Calculated properties

the fourth transition state in the aqueous cleavage of the Zr-O bond of Zr(OH)3-OSi(OH)3 (a cluster model of a silicate of Zr) by H2O2 (keeping its O-O bond), 3 further explicit waters, etchant at 1 mol/L, a path on which the metal first binds the new group; at this point: 2 H transfers
functional: ωB97M-V/SMD//B3LYP-D4
Zr-O Wiberg bond order (bond to the leaving group): 0.30
intrinsic atomic orbital charge on the central Zr: 1.71 e
intrinsic atomic orbital charge on the leaving O: -0.91 e